* CoSi (P213), randomly placed interstitial C atoms, 12.0 per 100 lattice sites, begun with parallel moments: GGA-PBEsol (remark: the interstitials may not be on their most stable site; the lattice partly rebuilt itself on relaxing; a cell changed shape, which a film might not allow; not fully relaxed) typical nearest-neighbor distance d(C–C) 2.76 Å, typical separation of C from its nearest Co neighbour 1.91 Å, typical separation of C from its nearest Si neighbour 1.89 Å, typical nearest-neighbor distance d(Co–Co) 2.59 Å, typical separation of Co from its nearest Si neighbour 2.27 Å, typical nearest-neighbor distance d(Si–Si) 2.62 Å